Computed values

HSE06 on r2SCAN+rVV10 geometries predicts that magnesium-doped ZnO, hexagonal BN-like polymorph with planarity enforced, 50% cation-site doping (-3% biaxial strain relative to the wurtzite phase's (0001) plane, one Zn24Mg24O48 SQS cell) (remark: not checked against measurements) has a highest occupied level with respect to that of the wurtzite film, using the anions for alignment of 0.11 eV and a ΔEc (conduction-band edge minus that of the wurtzite film, anion-referenced) of -0.06 eV.

rev-vdW-DF2//r2SCAN+rVV10 predicts that HNMe2 adsorbed on hydroxylated wurtzite ZnO(0001), with 5.6 bridging OH per nm² (molecularly adsorbed at 0.92 per nm²) (remark: not checked against measurements; the slab has an unscreened polarization field; a bond of the surface opens) has an adsorption energy (negative if bound) of -0.97 eV.

r2SCAN with a full core hole predicts that a hydroxyl's O at interstitial H (charge +1) in amorphous form of InGaZnO4 (remark: such values missed their lab check; a learned potential made the glass; some sites aren't minima in HSE06; some sites include a lasting rearrangement of the glass) has a variability (1 SD) of the shift in the intensity-weighted mean energy of the O K-edge absorption across 61 sites of 0.19 eV, a 4-site average of the K-edge NEXAFS centroid shift for O bonded to 1 Ga and 1 Zn, with respect to the same atom in the defect-free cell of 0.82 eV, a 7-site average of the K-edge NEXAFS centroid shift for O bonded to 1 Ga and 2 Zn, with respect to the same atom in the defect-free cell of 0.82 eV, a 6-site average of the K-edge NEXAFS centroid shift for O bonded to 2 In and 1 Ga, with respect to the same atom in the defect-free cell of 0.95 eV, a 4-site average of the K-edge NEXAFS centroid shift for O bonded to 2 In and 1 Zn, with respect to the same atom in the defect-free cell of 0.87 eV and a shift of the centroid of the O K-edge absorption (relative to the same atom without the defect, mean over the 3 sites where it's bonded to 3 In) of 0.87 eV.

CCSD(T)//ωB97X-D3(BJ) predicts that the CHF2 + CF2 dissociation channel of the isolated CHF2CF2 molecule (parent molecule: 1,1,2,2-tetrafluoroethyl radical) (remark: not checked against measurements) has a BDE at 0 K of 2.27 eV.

HSE06 on r2SCAN geometries predicts that a Ga atom (neighbours O at 1.94, 1.94, 1.98, 1.99, 2.02 and 2.11 Å; nearest metal Ga at 2.77 Å; 2.63 Å from the defect) at interstitial H (charge 0; as a hydroxyl; nearest metals Ga at 2.1 Å, Ga at 2.5 Å, Ga at 2.6 Å, Ga at 3.0 Å and Ga at 3.0 Å) in amorphous form of Ga2O3 (remark: a learned potential made the glass; it may ionize in a larger cell; this form is never the stable one in HSE06) has a l = 0 component of the spin population in the atom's PAW augmentation sphere of 0.004 electrons, an atomic p spin population (PAW sphere) of 0.002 electrons and a spin-up minus spin-down d occupation in the atom's PAW sphere of 0.001 electrons.

r2SCAN+rVV10//rev-vdW-DF2 gives CO adsorbed on Rh(111) precovered with 4.0 I per nm² (1.01 nm² cell) (remark: the same calculation in rev-vdW-DF2 missed its lab check on clean surfaces; the slab's lower magnetic state isn't used) an adsorption energy E_ads (negative = bound) of -2.12 eV and a weakening of adsorption relative to the clean surface (positive if weaker) of 0.18 eV.

transition-state theory on r2SCAN+rVV10 (no better than guessing on published processes) predicts that the initial uptake of trichloro(cyclopentadienyl)hafnium with no inhibitor on bare Ru(0001) versus amorphous HfO2 with 6.7 OH per nm² (precursor at 10 Pa) (remark: this method missed its lab check on sticking probabilities; first steps on ideal surfaces, not a film's selectivity; one patch of a glass that a learned potential made; this approach missed its lab check on selectivity; uptake on HfO2 may be too high; uptake on Ru(0001) may be too high) has an orders of magnitude by which uptake on Ru(0001) is faster than on HfO2 at 150 °C of 0.0, an orders of magnitude by which uptake on Ru(0001) is faster than on HfO2 at 250 °C of 0.0 and an orders of magnitude by which uptake on Ru(0001) is faster than on HfO2 at 350 °C of 0.0.

DFT (LDA) gives polar orthorhombic (space group No. 29, Pca2_1) Hf0.5Zr0.5O2 containing Mo on 12.5% of cation sites and compensating cation-site vacancies on 6.25% of cation sites (zero external stress, single Zr14Hf12Mo4O64 SQS cell, lowest-lying free (unconstrained) switching path found, 32-f.u. cell) (remark: not checked against measurements) an energy barrier to polarisation reversal, ΔEb of 21.9 meV per formula unit.

HSE06 on r2SCAN+rVV10 geometries predicts that scandium-doped AlN, hexagonal BN-like polymorph with planarity enforced, 20.8% cation-site doping (zero pressure, one Al38Sc10N48 SQS) (remark: this method missed its lab check) has a computed E_gap (counting any defect levels) of 3.34 eV.

DFT-r2SCAN gives an In atom (bonded to 5 O; 2.72 Å from the defect) at interstitial H (charge +1; as a hydroxyl; nearest metals Ga at 2.4 Å, In at 2.7 Å, In at 2.7 Å, Ga at 2.9 Å and Ga at 3.1 Å) in amorphous 4:1:1 indium-gallium-zinc oxide (remark: such values missed their lab check, which had only other elements; a learned potential made the glass) a ¹¹⁵In NMR quadrupolar coupling parameter C_Q of -130 MHz and an electric field gradient asymmetry parameter of 0.66.

r2SCAN+rVV10 gives the Ruddlesden–Popper (RP) compound Sr3Zr2O7 ((001) film at +2% biaxial strain, space group Cmc21, the ideal Ruddlesden-Popper cell's axes a ≤ b) (remark: not checked against measurements; the cell is polar, so this may be a frozen ferroelectric's response) an ionic dipole moment per unit volume from formal charges of 7.7 μC/cm2.

RPBE on rescaled r2SCAN geometries gives F trapped at a vacancy of Si in Ni3Si in Pm-3m (F next to 12 Ni, including the vacancy's formation, F taken from HF with release of H2, removed Si referred to the pure element) (remark: not checked against measurements; it has a very soft mode at the vacancy, so its vibrations are rough) an E_sol incl. r2SCAN ZPE of 5.19 eV.

DFT (LDA) gives Pca2₁ Hf0.5Zr0.5O2 with 3.12% Co on cation sites, compensated by vacancies on 1.56% of O sites (zero stress, single Zr16Hf15CoO63 SQS, single domain, axis 1 ∥ long axis, axis 3 ∥ P (fluorite reference)) (remark: not checked against measurements; the gap is narrow, which makes responses unsure) a piezoelectric strain coefficient d33 of -2.8 pm/V, a piezoelectric strain coefficient d31 of -1.0 pm/V, a piezoelectric strain coefficient d32 of -2.8 pm/V, a piezoelectric strain coefficient d15 of -2.0 pm/V, a piezoelectric strain coefficient d24 of 8.7 pm/V and a d33,f (clamped film, along c) of -4.14 pm/V.

PBE0-D3(BJ)//ωB97X-D3(BJ) predicts that the polar dissociation of an isolated Sc(SiH3)Cl2 molecule to ScCl2⁺ and SiH3⁻ by electron impact (remark: not checked against measurements) has a thermodynamic threshold (T = 0 K) of 8.13 eV.

harmonic transition-state theory on RPBE//rev-vdW-DF2 predicts that the reaction CH3CH2OH* → CH3CH2O* + H* on Ir(111) precovered with 11.6 F per nm² (1.03 nm² cell) (remark: any barrier to entering the layer is left out) has a log10(reaction probability per collision from the gas) at 300 °C, site blocking by the layer ignored of -8.5.

transition-state theory on rev-vdW-DF2//r2SCAN+rVV10 gives TiCl4 adsorbed on a-Al2O3 with an OH site density of 7.2 sites/nm² (1.11 nm² supercell, gas pressure 10 Pa) (remark: not checked against measurements; one patch of a glass that a learned potential made; the slab has a lower form) a base-10 logarithm of the equilibrium fractional coverage of the intact adsorbate at 250 °C, without reactions of -2.4.

RPBE//r2SCAN+rVV10 gives the removal of one surface atom as InCl(g) on bare InP(110) following chlorine adsorption, 5.4 × 10¹⁴ cm⁻² Cl added (1.47 nm^2 surface supercell) (remark: not checked against measurements; a rebuilt layer, which a real surface needn't reach; an upper bound) a minimum removal energy over the sites sampled, any ligands coming from the surface of 1.24 eV.

ωB97M-V without VV10//ωB97X-D3(BJ) gives gaseous SnCl(NMe2)2 (name: chlorobis(dimethylamido)tin) a permanent dipole moment (PDM) of 3.27 D.

DFT-HSE06 gives an O atom (bonded to 4 Ga at 1.91 to 2.11 Å; 5.9 Å into the β-Ga2O3 from the interface) in a stack of a-Al2O3/β-Ga2O3(-201) (remark: one small model of the interface; the glass has partly ordered) a q_IAO(O) in the ground state of -0.74 e.

transition-state theory on r2SCAN+rVV10 predicts that the reaction H2(g) → H* + H* (dissociative adsorption; H goes to the In adatom and H to the In rest atom) at an adatom and the nearest rest atom (bare In and bare In) on clean InN(0001)-2×2 with In adatoms (1.30 nm² cell) (remark: this method missed its lab check on barriers; the path was followed in a higher electronic state) has a common logarithm of the barrier-crossing frequency per free site, in s⁻¹, from the gas at 1 Torr and 400 °C of 0.7, a common logarithm of the barrier-crossing frequency per free site, in s⁻¹, from the gas at 1 Torr and 550 °C of 1.2 and a common logarithm of the barrier-crossing frequency per free site, in s⁻¹, from the gas at 1 Torr and 700 °C of 1.6.

r2SCAN with HSE06 band edges + a hydrogenic model with r2SCAN's band mass predicts that substitutional Cl on the O site in anatase titania in I4_1/amd (remark: the host's gap is unsure; this method missed its lab check) has a (+/0) thermodynamic transition level above the valence band edge of 3.63 eV and a donor ionization energy (+/0) of 0.00 eV.

optB88-vdW//rev-vdW-DF2 predicts that the reaction MoBr* → Mo* + Br* on Mo(321) (remark: the same calculation in rev-vdW-DF2 missed its lab check; no saddle, as the path falls straight to the products) has an energy barrier of the proposed pathway from the adsorbed reactant of 0.06 eV.

DFT-r2SCAN gives an H atom (neighbours Ga at 1.61 Å (which has 4 O), Ga at 1.75 Å (4 O); nearest O at 2.38 and 2.44 Å) at an O vacancy holding one H (charge 0; as H on metal; the missing O was bonded to 3 Ga; nearest metals Ga at 1.6 Å, Ga at 1.9 Å, Ga at 2.3 Å, Ga at 3.4 Å and Ga at 3.6 Å) in amorphous indium-gallium oxide (1:5 In:Ga) (remark: not checked against measurements; a learned potential made the glass; this form is never the stable one in HSE06) a ¹H isotropic hyperfine coupling constant of 12.4 MHz, an A_min(¹H) (hyperfine principal value of smallest magnitude) of 10.9 MHz, an intermediate-magnitude principal value of the ¹H hyperfine tensor of 11.6 MHz and a ¹H HFCC (largest-magnitude principal component) of 14.8 MHz.

PBEsol (partly with r2SCAN force constants) + T-matrix and Boltzmann transport predicts that substitutional Ge on the C site in 4H-carborundum (4H, C(h) site, neutral defects at 1×10²⁰ cm⁻³, directionally averaged) (remark: the same calculation in r2SCAN missed its lab check) has a lattice thermal conductivity at 300 K with defect scattering from the mass difference only of 192 W/mK and a lattice thermal conductivity at 300 K with defect scattering from force-constant changes only of 289 W/mK.

DFT-HSE06 gives an O vacancy near the interface of SiO2 on Si(001) (model 2) (0.8 Å into the Si from interface 1, at a site bonded to 2 Si, Fermi level at the VBM of Si, against O2 molecules) (remark: one site in one model; not checked against measurements) a defect formation energy in charge state 0 of 3.88 eV.

rev-vdW-DF2 gives Au/GaN(10-10) (single adatom, bare surface) (remark: the same calculation in r2SCAN+rVV10 missed its lab check on metal adatoms) an adsorption energy referenced to the isolated gas-phase atom (negative if bound) of -1.998 eV.

r2SCAN+rVV10 on rescaled rev-vdW-DF2 geometries predicts that C in place of one Si atom 3.1 Å below the Si-terminated PtSi(011) surface (axes b < a < c, C relaxes off the site) (remark: the same calculation in rev-vdW-DF2 missed its lab check on pure metals) has a ΔE_sub for C replacing Si, with μ(C) = E(CH4, gas) − 2 E(H2, gas) and μ(Si) = E(solid Si) per atom of 5.44 eV and a seg. energy (ref. like site at depth 5.1 Å, negative favors this site) of 0.26 eV.

RPBE//rev-vdW-DF2 gives the reaction SiBrCl2* → SiBrCl* + Cl* on Si/Ti-terminated C54-TiSi2(131) (axes a < b < c) (remark: not checked against measurements) a reaction energy relative to isolated adsorbed species, without coadsorbate interactions of -1.16 eV.

r2SCAN-D4//ωB97X-D3(BJ) predicts that the polar dissociation of an isolated PH2(SH) molecule to PH(SH)⁺ and H⁻ by electron impact (remark: not checked against measurements) has a thermodynamic threshold (T = 0 K) of 10.64 eV.

transition-state theory on rev-vdW-DF2//r2SCAN+rVV10 predicts that the reaction butanal → C4H8O* (in which its C bonds to the surface's O) on hydroxylated monoclinic ZrO2(-111), with 4.5 bridging OH per nm² (1.33 nm² cell, gas at 10 Pa) (remark: this method missed its lab check on sticking probabilities; a higher saddle may lie on the way; includes a rearrangement of the surface; no saddle was found; the product can fall back, so it assumes a further step that takes 1 s) has a log10 of the net turnover frequency in s⁻¹ at 150 °C, neglecting competing reactions of -1.7, a log10 of the net turnover frequency in s⁻¹ at 250 °C, neglecting competing reactions of -4.2, a log10 of the net turnover frequency in s⁻¹ at 350 °C, neglecting competing reactions of -5.8 and a log10 of the net turnover frequency in s⁻¹ at 450 °C, neglecting competing reactions of -7.0.

rev-vdW-DF2//r2SCAN+rVV10 predicts that the reaction O-H* + AlMe2(OiPr) → O-AlMe(OiPr)* + CH4 (AlMe2(OiPr) = isopropoxodimethylaluminium) on amorphous SiO2 with 4.1 OH per nm² (1.45 nm² cell) (remark: r2SCAN+rVV10 missed its lab check on barriers; one patch of a glass that a learned potential made; the adsorbed and transition states count from slightly different forms of the surface; the slab has a lower form) has an Ea from the adsorbed state of 0.60 eV.

binary-encounter-Bethe (BEB) theory on Hartree-Fock orbitals with an ωB97M-V threshold predicts that gaseous SbH2Me (name: dihydrido(methyl)antimony) (remark: not checked against measurements) has a total EI cross section (70 eV) of 8.49 Å², a total EI cross section (100 eV) of 7.88 Å², a total EI cross section (200 eV) of 5.83 Å², a total EI cross section (500 eV) of 3.24 Å² and a total EI cross section (1000 eV) of 1.92 Å².